DFT results

Task: estimate the r2SCAN with HSE06's shift result for amorphous Te0.45S0.36Si0.14Ge0.05 (remark: a learned potential made the glass; this method failed a lab check: Tauc gap, between like materials).
Answer: computed band gap energy by the Tauc method 1.00 eV

Task: estimate the r2SCAN+rVV10 result for amorphous Ta0.5Ti0.3Nb0.2Ox (remark: a learned potential made the glass).
Answer: material density 5.821 g/cm^3, Young's modulus (Y) 84.4 GPa, cation coordination number (mean) 5.53, average bond distance 1.944 angstrom and energy of formation ΔE_f -3.05 eV per atom

Task: estimate the r²SCAN result for amorphous In0.76Hf0.24Ox (remark: a learned potential made the glass).
Answer: dielectric constant κ (static) 16.8

Task: estimate the r2SCAN with HSE06's shift result for amorphous Te0.57Ge0.37As0.06 (remark: a learned potential made the glass; this method failed a lab check: Tauc gap, between like materials).
Answer: computed band gap energy by the Tauc method 0.334 eV

Task: estimate the r²SCAN result for amorphous Zn0.54Si0.26W0.2Ox (remark: a learned potential made the glass).
Answer: dielectric constant κ (static) 9.77

Task: estimate the r2SCAN with HSE06's shift result for amorphous Ga0.54Ge0.26W0.2Ox (remark: a learned potential made the glass).
Answer: computed band gap energy by the Tauc method 4.33 eV and index of refraction at 633 nm 1.794

Task: estimate the r2SCAN+rVV10 result for amorphous Sb28Ge10Se52S10 (remark: a learned potential made the glass).
Answer: material density 4.686 g/cm^3, Young's modulus (Y) 16.9 GPa, mean coordination number ⟨r⟩ 2.56, average bond distance 2.532 angstrom and energy of formation ΔE_f -0.214 eV per atom

Task: estimate the r²SCAN result for amorphous Zn50Ge22W17Si11 oxide (remark: a learned potential made the glass).
Answer: dielectric constant κ (static) 10.8

Task: estimate the r2SCAN+rVV10 result for amorphous Si0.76La0.24Ox (remark: a learned potential made the glass).
Answer: material density 3.350 g/cm^3, Young's modulus (Y) 64.7 GPa, cation coordination number (mean) 4.59, average bond distance 1.919 angstrom and energy of formation ΔE_f -3.16 eV per atom

Task: estimate the r²SCAN result for amorphous Co88Zr12 (remark: a learned potential made the glass).
Answer: material density 8.534 g/cm^3, mean coordination number ⟨r⟩ 12.5, average bond distance 2.592 angstrom and energy of formation ΔE_f 0.00803 eV per atom

Task: estimate the r2SCAN+rVV10 result for amorphous Si0.77B0.15Y0.08Ox (remark: a learned potential made the glass).
Answer: material density 2.435 g/cm^3, Young's modulus (Y) 61.7 GPa, cation coordination number (mean) 3.98, average bond distance 1.670 angstrom and energy of formation ΔE_f -2.96 eV per atom

Q: What does r²SCAN give for amorphous silicon-carbon-nitrogen (46 at.% Si, 44 at.% C and 10 at.% N, 2.823 g/cm3) (remark: a learned potential made the glass)?
A: The dielectric constant κ (static) is 12.2.

Q: What does r²SCAN give for W0.5B0.39Co0.11 glass (remark: a learned potential made the glass)?
A: The material density is 14.83 g/cm^3, the mean coordination number ⟨r⟩ is 11.3, the average bond distance is 2.529 angstrom and the energy of formation ΔE_f is 0.0188 eV per atom.

Q: What does r2SCAN with HSE06's shift give for amorphous Se0.62Ga0.26Ge0.12 (remark: a learned potential made the glass; this method failed a lab check: Tauc gap, between like materials)?
A: The computed band gap energy by the Tauc method is 1.75 eV.

Task: estimate the r²SCAN result for amorphous silicon aluminum oxynitride (Si0.66Al0.34O0.579N0.834) (remark: a learned potential made the glass).
Answer: dielectric constant κ (static) 8.44

Q: What does HSE give for amorphous S0.349Sb0.24Se0.196Ge0.115Ga0.1 (remark: a learned potential made the glass)?
A: The computed energy gap excluding band tails is 2.04 eV.

Q: What does r²SCAN give for amorphous Si50K29B14P7 oxide (remark: a learned potential made the glass)?
A: The dielectric constant κ (static) is 5.43.

Task: estimate the r²SCAN result for amorphous Si61Al39 oxynitride with 30% N (remark: a learned potential made the glass).
Answer: dielectric constant κ (static) 6.65

Q: What does r2SCAN with HSE06's shift give for amorphous S0.5Te0.45Sb0.05 (remark: a learned potential made the glass)?
A: The index of refraction at 1550 nm is 3.855.

Task: estimate the r2SCAN+rVV10 result for amorphous C78Si22 at 2.714 g/cm³ (remark: a learned potential made the glass).
Answer: Young's modulus (Y) 290 GPa, average bond distance 1.694 angstrom, energy of formation ΔE_f 0.549 eV per atom and hydrostatic stress (compression positive) 0.20 GPa

Task: estimate the r2SCAN+D3 result for amorphous S0.286As0.27Te0.264Si0.18 (remark: a learned potential made the glass).
Answer: computed energy gap excluding band tails 1.60 eV

Q: What does r²SCAN give for amorphous Sn0.78In0.17Si0.05Ox (remark: a learned potential made the glass)?
A: The dielectric constant κ (static) is 14.0.

Q: What does r²SCAN give for amorphous Si oxynitride with 20% N (remark: a learned potential made the glass)?
A: The per-atom formation energy is -2.458 eV per atom.

Task: estimate the r²SCAN result for a-Si₃₁C₃₇H₃₂ (at.%, mass density 2.100 g cm⁻³) (remark: a learned potential made the glass).
Answer: dielectric constant κ (static) 6.41